Crystal; Space group; Theory; Mean Bader basin volume (Cs) [Å³]; Mean Bader basin volume (K) [Å³]; Mean Bader basin volume (Ge) [Å³]; Mean Bader basin volume (I) [Å³]
Cs3GeI8K3; R-3m; r²SCAN+rVV10; 40.8; 23.3; 20.3; 57.2